Computed values

| formula | space group | expt. | functional | ΔHf [eV atom⁻¹] |
|---|---|---|---|---|
| In2BeMg3Li2Te8 | P-4, No. 81 | - | r²SCAN+rVV10 | -0.80 |
| CaF2-type nickel disilicide | - | formation enthalpy -87.7 kJ/mol | DFT (PBEsol) | -0.45 |